Computed values

formula; case; theory; remark; result
RuCp2 adsorbed on Ru(0001) precovered with 10.1 O per nm²; supercell area of 1.59 nm²; optB88-vdW//rev-vdW-DF2; the same calculation in rev-vdW-DF2 missed its lab check on clean surfaces; "ΔE_ads (negative for stable adsorption) -1.17 eV; change in adsorption energy relative to the clean surface (positive = weaker binding) -0.11 eV"
SiH2Cl2 adsorbed on Si-terminated MnP-type RhSi(011) (axes b < a < c) precovered with 4.4 PF3 per nm²; supercell area of 1.58 nm²; RPBE//rev-vdW-DF2; the same calculation in rev-vdW-DF2 missed its lab check on clean surfaces; ΔE_ads (negative for stable adsorption) 0.15 eV
SiMe3(NMe2) adsorbed on GaN(10-10), with one NH2 on each top Ga and one H on each top N; non-dissociative adsorption, θ = 1.01 nm⁻²; r2SCAN+rVV10; not checked against measurements; binding energy to the surface (negative if bound) -0.62 eV
SiHCl3 on nickel-terminated δ-Ni2Si(100) (axes b < a < c) with a pre-existing PF3 coverage of 2.9 per nm²; supercell area of 1.05 nm²; optB88-vdW//rev-vdW-DF2; "the same calculation in rev-vdW-DF2 missed its lab check on clean surfaces; the layer rearranges into a higher form than its reference, and a lower one may exist; an adsorbed state may be short-lived; it may split as it lands"; "ΔE_ads (negative for stable adsorption) -1.31 eV; change in adsorption energy relative to the clean surface (positive = weaker binding) 0.21 eV"
HI on F-precovered Rh(111) (11.9 F/nm²); supercell area of 1.01 nm²; optB88-vdW//rev-vdW-DF2; "the same calculation in rev-vdW-DF2 missed its lab check on clean surfaces; an adsorbed state may be short-lived"; "ΔE_ads (negative for stable adsorption) -0.59 eV; change in adsorption energy relative to the clean surface (positive = weaker binding) 0.18 eV"
EtOH adsorbed on bare diamond(100), with symmetric dimers (2×1); non-dissociative adsorption, θ = 0.99 nm⁻²; RPBE-D3//r2SCAN+rVV10; "the same calculation in r2SCAN+rVV10 missed its lab check; at best metastable, as a reacted form is lower in r2SCAN+rVV10"; binding energy to the surface (negative if bound) -0.30 eV
XeF2* on rutile SnO2(110) fluorinated with 4.7 on-top and 4.7 bridging F per nm²; non-dissociative adsorption, θ = 0.78 nm⁻²; HSE06-D3//r2SCAN+rVV10; "not checked against measurements; depends on the slab's thickness"; binding energy to the surface (negative if bound) -0.44 eV
(2,4-dimethylpentadienyl)(ethylcyclopentadienyl)ruthenium adsorbed on bare β-Mo2N(001); non-dissociative adsorption, θ = 0.69 nm⁻²; rev-vdW-DF2; "the same calculation in r2SCAN+rVV10 missed its lab check; partly dissociated, with a bond stretched by over 18%; the surface is metastable, as it has a lower form"; binding energy to the surface (negative if bound) -3.31 eV